First-principles data

With DFT-HSE06, we obtain for the point defect Au_Si in 4H-SiC [#186] (hexagonal Si site, spin moment 2 μB in charge state +1 and 3 μB in charge state 0) (remark: such energies were too low in their lab check) a vertical emission energy if radiative (electron capture at charge +1) of 2.42 eV, a vertical photoionization energy (electron release from charge 0) of 2.88 eV, a vertical emission energy if radiative (hole capture at charge 0) of 0.26 eV and a vertical photoionization energy (hole release from charge +1) of 0.72 eV.

Calculations on Pt on Si's site next to interstitial H in diamond cubic Si [Fd-3m] (net spin 0 μB at charge +1 and 1 μB at charge 0) with HISS (remark: such values missed their lab check) yield a vertical emission energy if radiative (electron capture at charge +1) of 0.77 eV, a vertical photoionization energy (electron release from charge 0) of 1.17 eV, a vertical emission energy if radiative (hole capture at charge 0) of 0.25 eV and a vertical photoionization energy (hole release from charge +1) of 0.65 eV.

With DFT-HSE06, we obtain for Sn on Hf's site in monoclinic HfO2 [P21/c] (net spin 1 μB at charge +1 and 0 μB at charge 0) (remark: such energies were too low in their lab check) a vertical emission energy if radiative (electron capture at charge +1) of 4.33 eV.

Calculations on the point defect V_Al in sapphire (Al2O3) (μ_tot(q = -1) = 2 μB, μ_tot(q = -2) = 1 μB, q = -1 in a metastable atomic configuration) with DFT-HSE06 (remark: such energies were too low in their lab check) yield a vertical emission energy if radiative (electron capture at charge -1) of 5.17 eV, a vertical photoionization energy (electron release from charge -2) of 7.56 eV, a vertical emission energy if radiative (hole capture at charge -2) of 0.56 eV and a vertical photoionization energy (hole release from charge -1) of 2.95 eV.

Calculations on the point defect Cr_Ga in β-Ga2O3 (Ga site surrounded by 6 O atoms averaging 2.00 Å away, m_tot(q = +2) = 1 μB, m_tot(q = +1) = 2 μB, q = +2 not in its ground-state configuration) with DFT-r2SCAN (remark: may be a broken-symmetry spin state; one charge would lose its carrier to a band; such energies were too low in their lab check) yield a vertical emission energy if radiative (electron capture at charge +2) of 2.55 eV.

With DD-r2SCAN, we obtain for the point defect Re_Si in α-quartz SiO2 [#154] (μ_tot(q = -1) = 4 μB, μ_tot(q = -2) = 3 μB, q = -2 in a metastable atomic configuration) (remark: the spin is unsure; such values missed their lab check) a vertical emission energy if radiative (electron capture at charge -1) of 0.25 eV, a vertical photoionization energy (electron release from charge -2) of 3.83 eV, a vertical emission energy if radiative (hole capture at charge -2) of 6.75 eV and a vertical photoionization energy (hole release from charge -1) of 10.33 eV.

Calculations on the point defect Zn_i in diamond-cubic Ge (net spin moment: 1 μB for charge +1, 0 μB for charge 0) with HISS (remark: such values missed their lab check) yield a vertical emission energy if radiative (electron capture at charge +1) of 0.41 eV, a vertical photoionization energy (electron release from charge 0) of 0.43 eV, a vertical emission energy if radiative (hole capture at charge 0) of 0.63 eV and a vertical photoionization energy (hole release from charge +1) of 0.66 eV.

With HISS, we obtain for the point defect Mo_Ga in wurtzite GaN (net spin moment: 1 μB for charge +2, 2 μB for charge +1) (remark: such values missed their lab check) a vertical emission energy if radiative (electron capture at charge +2) of 1.96 eV, a vertical photoionization energy (electron release from charge +1) of 3.39 eV, a vertical emission energy if radiative (hole capture at charge +1) of 0.67 eV and a vertical photoionization energy (hole release from charge +2) of 2.10 eV.

Calculations on the point defect Ni_C in diamond (C) (net spin moment: 1 μB for charge +1, 2 μB for charge 0) with DFT-HSE06 (remark: the spin is unsure; such energies were too low in their lab check) yield a vertical emission energy if radiative (electron capture at charge +1) of 3.70 eV, a vertical photoionization energy (electron release from charge 0) of 4.12 eV, a vertical emission energy if radiative (hole capture at charge 0) of 1.18 eV and a vertical photoionization energy (hole release from charge +1) of 1.60 eV.

With DFT-r2SCAN, we obtain for Cr on Ga's site in zinc-blende GaAs [F-43m] (net spin 2 μB at charge +1 and 3 μB at charge 0) (remark: may be a broken-symmetry spin state; such energies were too low in their lab check) a vertical emission energy if radiative (electron capture at charge +1) of 0.70 eV and a vertical photoionization energy (hole release from charge +1) of 0.26 eV.

With DFT-HSE06, we obtain for O on N's site in β-Si3N4 [P63/m] (on the N site with 3 Si neighbours at a mean 1.73 Å, net spin 1 μB at charge 0 and 0 μB at charge -1) (remark: one charge is never the lowest (negative U); such energies were too low in their lab check) a vertical emission energy if radiative (electron capture at charge 0) of 0.74 eV, a vertical photoionization energy (electron release from charge -1) of 3.28 eV, a vertical emission energy if radiative (hole capture at charge -1) of 2.49 eV and a vertical photoionization energy (hole release from charge 0) of 5.03 eV.

Calculations on the point defect C_i in wurtzite AlN (μ_tot(q = +2) = 0 μB, μ_tot(q = +1) = 1 μB, q = +2 in a metastable atomic configuration) with DD-r2SCAN (remark: such values missed their lab check) yield a vertical emission energy if radiative (electron capture at charge +2) of 2.57 eV, a vertical photoionization energy (electron release from charge +1) of 5.59 eV, a vertical emission energy if radiative (hole capture at charge +1) of 1.06 eV and a vertical photoionization energy (hole release from charge +2) of 4.07 eV.

With DD-r2SCAN, we obtain for the point defect Ni_In in cubic In2O3 (In site, CN = 6 (O), d_avg = 2.18 Å, M = 1 μB (q = 0), 2 μB (q = -1)) (remark: such values missed their lab check) a vertical emission energy if radiative (electron capture at charge 0) of 0.74 eV and a vertical photoionization energy (electron release from charge -1) of 2.80 eV.

With DFT-HSE06, we obtain for Zr on La's site in hexagonal La2O3 [P-3m1] (net spin 0 μB at charge +1 and 1 μB at charge 0, in a metastable form at charge +1) (remark: the host also self-traps holes; such energies were too low in their lab check) a vertical emission energy if radiative (hole capture at charge 0) of 3.62 eV.